Computed values

| crystal | space group | functional | wavelength at the reflectance minimum [nm] | minimum reflectance of the dip [%] |
|---|---|---|---|---|
| SrIr$_4$Si$_3$ | P4/mmm | r2SCAN meta-GGA | 720 | 41 |
| TaTe$_2$ | C2/m | r2SCAN+rVV10 | 610 | 36 |
| TiPdP | P$\bar{6}$2m | r2SCAN meta-GGA | 700 | 48 |
| Y2IrAgGa4 | Amm2 | r2SCAN meta-GGA | 460 | 45 |
| RhPt2Ge4 | C2/m | r2SCAN meta-GGA | 420 | 45 |
| La$_3$AuGa$_3$Ge$_2$ | P$\bar{6}$2m | r2SCAN meta-GGA | 500 | 55 |
| BaSn$_2$ | I4$_1$/amd | r2SCAN meta-GGA | 590 | 34 |
| HfTiBiAs | P-6m2 | r2SCAN meta-GGA | 700 | 45 |